When Te vacancy in Ga2Te5 [Cmc21] (site 4a at 0 0.14 0.57, in the growth that favours it most) is calculated with r²SCAN+rVV10 with HSE06 band edges (remark: further charges may be stable), the formation energy with the Fermi level at midgap is 1.14 eV.